With GGA-PBEsol, we obtain for the (110) surface of B2 CoFe in Pm-3m (11.9 Å film) a magnetic moment of 2.3 μB per atom.
With GGA-PBEsol, we obtain for beta-cobalt metal a magnetic moment of 1.6 μB per atom. Measurements on Co (Fm-3m) find a saturation moment per atom of 1.7 μB (fcc, approximate value).
Calculations on Co₃Ge₂ in P6̄m2, No. 187 with GGA-PBEsol yield a magnetic moment of 0.4 μB per atom.
Calculations on Hf₃CrN₄ in P4/mmm, No. 123 with SCAN yield a magnetic moment of 0.4 μB per atom.
Calculations on the (111) surface of L12 MnPt3 in Pm-3m (6.7 Å film) with GGA-PBE yield a magnetic moment of 1.1 μB per atom.
Calculations on iron palladium(112̄0) surface in R3̄m, No. 166 (5.4 Å film) with GGA-PBE yield a magnetic moment of 1.7 μB per atom.
Calculations on MoWFe2Ga4Ge4 in I-42m with LDA (VWN) yield a magnetic moment of 0.3 μB per atom.
Calculations on L12 Ni₃Fe(111) surface in Pm3̄m, No. 221 (6.0 Å film) with GGA-PBEsol yield a magnetic moment of 1.3 μB per atom.
With GGA-PBEsol, we obtain for FeCoNi(100) surface in I4mm, No. 107 (4.9 Å film) a magnetic moment of 1.7 μB per atom.
With GGA-PBE, we obtain for MnZnTe₂(001) surface in Pnnm, No. 58 (8.3 Å film) a magnetic moment of 1.2 μB per atom.
With GGA-PBEsol, we obtain for a slab model of the (100) surface of CoNiCu (about 12 Å thick ({0001} on the underlying hexagonal axes)) a magnetic moment of 0.7 μB per atom.
Calculations on Co₃Si(0001) surface in P6₃/mmc, No. 194 (3.9 Å film) with GGA-PBEsol yield a magnetic moment of 1.0 μB per atom.
With r²SCAN, we obtain for Co₂PtNi₂(112̄0) surface in R3m, No. 160 (3.9 Å film) a magnetic moment of 1.2 μB per atom.
With GGA-PBE, we obtain for calcite-type titanium(III) borate a magnetic moment of 0.2 μB per atom.
Calculations on Fe6SnGe2Si3 in P3m1 with GGA-PBEsol yield a magnetic moment of 0.5 μB per atom.
With GGA-PBE, we obtain for a slab model of the (101̄0) surface of Fe₂Ni (about 10 Å thick ({211} on the underlying cubic axes)) a magnetic moment of 1.8 μB per atom.
With GGA-PBE, we obtain for CoCdAs in P4/nmm, No. 129 a magnetic moment of 0.3 μB per atom.
Calculations on NiAu(001) surface in C2/m, No. 12 (12.9 Å film) with GGA-PBEsol yield a magnetic moment of 0.2 μB per atom.
Calculations on LiFe6Ge4 in R-3m with GGA-PBEsol (remark: doubtful) yield a magnetic moment of 1.0 μB per atom.
With HSE03, we obtain for Ca2ScRuO6 in R-3 a magnetic moment of 0.3 μB per atom.
Calculations on a slab model of the (100) surface of PdNi (about 13 Å thick ({111} on the underlying cubic axes)) with GGA-PBE yield a magnetic moment of 0.5 μB per atom.
Calculations on TiFeCo₂ in Fm3̄m, No. 225 with r²SCAN yield a magnetic moment of 1.4 μB per atom.
With LDA, we obtain for an atomically thin sheet of MnNiCl₂Br₂ in C2/m, No. 12 (2 layers) a magnetic moment of 1.2 μB per atom.
Calculations on Fe₆Co₄NiPt in C2/m, No. 12 with GGA-PBEsol yield a magnetic moment of 1.9 μB per atom.
Calculations on the (11-20) surface of AlB2-type CrB2 in P6/mmm (4.4 Å film) with r²SCAN yield a magnetic moment of 0.3 μB per atom.
With PBE+U, we obtain for LiCoF₄(010) surface in P2₁/c, No. 14 (7.2 Å film) (remark: not the ground state) a magnetic moment of 0.7 μB per atom.
Calculations on CsRbMnHgF₆ in F4̄3m, No. 216 with GGA-PBEsol yield a magnetic moment of 0.3 μB per atom.
With GGA-PBE, we obtain for the (001) surface of Li2MnCoAs2 in P-4m2 (18.7 Å film) (remark: doubtful) a magnetic moment of 0.3 μB per atom.
With GGA-PBEsol, we obtain for GdTl₃ in Pm3̄m, No. 221 a magnetic moment of 1.8 μB per atom.
With LDA (VWN), we obtain for fcc nickel(111) surface (8.1 Å film) a magnetic moment of 0.7 μB per atom.
Calculations on TiVMnCo in P4mm, No. 99 with GGA-PBE yield a magnetic moment of 0.2 μB per atom.
With GGA-PBE, we obtain for Ru₂CoNi(110) surface in Pmmm, No. 47 (8.4 Å film) (remark: doubtful) a magnetic moment of 0.4 μB per atom.